First-principles data

Compound & Space group & Case & Theory & Result \\
\hline
CaMgFeH6 & F-43m, No. 216 & (110) in-plane biaxial strain of +0.75% & DFT (PBEsol) & lowest optical phonon frequency at Γ (imaginary shown as negative) 173.8 1/cm \\
Ga2PSb & R3m, No. 160 & - & r2SCAN meta-GGA & density of states N(E) averaged over approximately EF ± 0.2 eV 0.020 states/eV per atom \\